Simulation summary

crystal	symmetry	case	method	remark	work function [eV]
Ca2Ni	#62	(0 1 0) surface plane, 7.9 Å film	HSE12s	-	2.76
AgIn5	P4/mmm	(110) surface, 4.6 Å film	DFT-LDA	-	4.31
TiIrAl2	#119	(1 0 0) surface plane, 7.8 Å film	r2SCAN+SOC	-	4.35
Zr2AgIn	#123	(1 1 0) surface plane, 4.4 Å film	vdW-DF-C09	-	3.68
V4Pd5	-	thin (001)-oriented layer, about 7 Å thick, with Ni for the outermost Pd	DFT (PBEsol)	-	4.29
Fe2Co3Pt5	P4/mmm	(110) surface, 7.6 Å film	HSE06 hybrid DFT	doubtful: the cells may be in different spin or electronic states, so their differences needn't come from the stated change	4.83
Y2ZnIn	-	thin (110)-oriented layer, about 10 Å thick	DFT (PBEsol)	-	3.69
MnTa2S6	#12	2D sheet, 2 layers	HSEsol	doubtful: this k-mesh is coarse for a metal	5.51
NbRhCuIn	F-43m	(110) surface, 8.9 Å film	vdW-DF3-opt2	-	4.55
Sr6Pt2Pd	-	(10-10) film, about 13 Å thick (on the ordered crystal's own axes), with Au for the outermost Pt	MS-B86bl	-	2.57
V2Al3	#213	(0 0 1) surface plane, 8.3 Å film	DFT-LDA	-	4.11
Y3C2	R-3m	(11-20) surface, 3.6 Å film	AM05	-	1.25
PdAg5Sn2	#156	(11-20) surface plane, 4.6 Å film	DFT (PBEsol)	-	4.45
AgAl3	Pmmn	(100) surface, 8.7 Å film	vdW-DF-cx	-	3.80
Zr3CuAl3Si2	#189	(10-10) surface plane, 17.4 Å film	HSE06 hybrid DFT	-	3.58
Ca4SnP	#123	(1 0 1) surface plane, 4.1 Å film	r2SCAN+SOC	-	2.20
CsCuF3	P4/mbm	(100) surface, 6.4 Å film	DFT (PBEsol)	doubtful	5.61
CrNi5	#189	(10-10) surface plane, 7.4 Å film	r2SCAN meta-GGA	doubtful	4.22
Ir4Rh3	#139	(1 0 1) surface plane, 8.0 Å film	DFT-LDA	-	4.78
TaWN2	#36	(1 1 0) surface plane, 8.1 Å film	r2SCAN meta-GGA	-	3.79
TaMn2S6	#12	2D sheet, 1 layer	rVV10	-	5.56
Ca3NiAl3Si2	#189	(10-10) surface plane, 11.8 Å film	r2SCAN meta-GGA	-	3.00
Sc4Co2Au	#166	(0001) surface plane, 7.1 Å film	MS-B86bl	-	2.55
Y3CuGa2Al3	#189	(10-10) surface plane, 12.0 Å film	r2SCAN+rVV10	-	3.38